Simulation summary

LDA run on orthorhombic BiSbS2I2 (space group No. 26) finished: theoretical maximum gap around the Fermi energy = 1.428 eV, theoretical energy gap between occupied and unoccupied states = 1.428 eV